First-principles data

Crystal, System, Theory, Remark, Result
amorphous Si3N4 with 4.3 NH2 and 4.3 NH per nm², "reaction [C6H4N3]* + HfCl4 → Cl* + [C6H4N3]HfCl3 at a full inhibitor layer of benzotriazole (bound by benzotriazole + NH2* → C6H4N3* + NH3; 3.4 per nm²), 1.16 nm² cell, gas at 10 Pa", transition-state theory on optB88-vdW//r²SCAN+rVV10, not checked against measurements; its edge-sharing tetrahedra may be unusually reactive; one patch of a glass that a learned potential made; the slab has a lower form; with estimated vibrations, "log10 of the net rate per site in s⁻¹, ignoring competing reactions (150 °C) -15.6; log10 of the net rate per site in s⁻¹, ignoring competing reactions (250 °C) -12.9; log10 of the net rate per site in s⁻¹, ignoring competing reactions (350 °C) -11.1"
amorphous HfO2 with 6.7 OH per 100 Å² of surface, "reaction [C4H9O3P]H* + HfCp(NMe2)3 → [C4H9O3P]Hf(C5H5)(NMe2)2* + HNMe2 (HfCp(NMe2)3 = (cyclopentadienyl)tris(dimethylamido)hafnium) at a full inhibitor layer of butylphosphonic acid (bound by BuPO3H2 + OH* → PC4H10O3* + H2O; 3.3 per nm²), less one molecule per cell,, 1.19 nm² supercell, gas pressure 10 Pa", transition-state theory on rev-vdW-DF2//r²SCAN+rVV10, "not checked against measurements; from a constrained structure, not a true saddle; one patch of a glass that a learned potential made; with estimated vibrations", "log10 of the net rate per site in s⁻¹, ignoring competing reactions (150 °C) -0.6; log10 of the net rate per site in s⁻¹, ignoring competing reactions (250 °C) -1.8; log10 of the net rate per site in s⁻¹, ignoring competing reactions (350 °C) -2.7"
amorphous Al2O3 with 7.2 OH per nm², "reaction Mo(cht)(CO)3 → Mo(cht)(CO)2* + CO (Mo(cht)(CO)3 = tricarbonyl(cycloheptatriene)molybdenum) at a full inhibitor layer of ethanol (bound by EtOH + OH* → C2H5O* + H2O; 5.4 per nm²), 1.11 nm² cell, gas at 10 Pa", transition-state theory on HSE06-D3(BJ)//r²SCAN+rVV10, "not checked against measurements; from a constrained structure, not a true saddle; one patch of a glass that a learned potential made; the final products' energy is unknown; the slab has a lower form; with estimated vibrations", "log10 of the net rate per site in s⁻¹, ignoring competing reactions (150 °C) -59.2; log10 of the net rate per site in s⁻¹, ignoring competing reactions (250 °C) -48.4; log10 of the net rate per site in s⁻¹, ignoring competing reactions (350 °C) -40.9"
clean Ru(0001) surface, "reaction C2H5S* + H2 → EtSH + H* at a full inhibitor layer of ethanethiol (bound by EtSH → C2H5S* + ½ H2; 6.3 per nm²), 1.57 nm² supercell, gas pressure 10 Pa", transition-state theory on optB88-vdW//r²SCAN+rVV10, r2SCAN+rVV10 missed its lab check on layers' densities and losses; a lower path may exist; the loss may only thin the layer, "log10 of the net rate per site in s⁻¹, ignoring competing reactions (150 °C) -6.5; log10 of the net rate per site in s⁻¹, ignoring competing reactions (250 °C) -4.6; log10 of the net rate per site in s⁻¹, ignoring competing reactions (350 °C) -3.3; log10 of the net rate per site in s⁻¹, ignoring competing reactions (450 °C) -2.3"
bare TiN(100), "reaction Ru(EtCp)2 → Ru(EtCp)* + EtCp* (Ru(EtCp)2 = bis(ethylcyclopentadienyl)ruthenium), 1.16 nm² cell, gas at 10 Pa", transition-state theory on r²SCAN+rVV10, this method missed its lab check on sticking probabilities; a structure isn't fully relaxed; its electronic state is in doubt; with estimated vibrations, "log10 of the net rate per site in s⁻¹, ignoring competing reactions (150 °C) -13.3; log10 of the net rate per site in s⁻¹, ignoring competing reactions (250 °C) -11.0; log10 of the net rate per site in s⁻¹, ignoring competing reactions (350 °C) -9.3; log10 of the net rate per site in s⁻¹, ignoring competing reactions (450 °C) -8.1"
clean W(110) surface, "reaction WCl5 → WCl4* + Cl*, 1.13 nm² supercell, gas pressure 10 Pa", transition-state theory on r²SCAN+rVV10, "this method missed its lab check on sticking probabilities; a lower, reacted state exists; an upper limit; no saddle was found", "log10 of the net rate per site in s⁻¹, ignoring competing reactions (150 °C) 4.1; log10 of the net rate per site in s⁻¹, ignoring competing reactions (250 °C) 4.1; log10 of the net rate per site in s⁻¹, ignoring competing reactions (350 °C) 4.0; log10 of the net rate per site in s⁻¹, ignoring competing reactions (450 °C) 4.0"
"amorphous SiO2 with 4.1 OH per nm², carrying the product of O-H* + RuCpEt(CO)2 → O-Ru(C5H5)(CO)2* + C2H6", "reaction Ru(C5H5)(CO)2* + H2 → RuH(CO)2* + CpH, 1.45 nm² supercell, gas pressure 10 Pa", transition-state theory on HSE06-D3(BJ)//r²SCAN+rVV10, not checked against measurements; one patch of a glass that a learned potential made; other bonds change too; the precursor's own reaction is doubtful; the slab has a lower form; with estimated vibrations, "log10 of the net rate per site in s⁻¹, ignoring competing reactions (150 °C) -18.5; log10 of the net rate per site in s⁻¹, ignoring competing reactions (250 °C) -14.3; log10 of the net rate per site in s⁻¹, ignoring competing reactions (350 °C) -11.4; log10 of the net rate per site in s⁻¹, ignoring competing reactions (450 °C) -9.3"
clean Cu(111) surface, "reaction HfI4 → HfI3* + I* at a full inhibitor layer of 3-hexyne (bound by hexyne → C6H9* + ½ H2; 2.7 per nm²), less one molecule per cell,, 1.48 nm² supercell, gas pressure 10 Pa", transition-state theory on rev-vdW-DF2//r²SCAN+rVV10, "not checked against measurements; the inhibitors move aside, over an unknown barrier; with estimated vibrations", "log10 of the net rate per site in s⁻¹, ignoring competing reactions (150 °C) 3.4; log10 of the net rate per site in s⁻¹, ignoring competing reactions (250 °C) 3.0; log10 of the net rate per site in s⁻¹, ignoring competing reactions (350 °C) 2.7"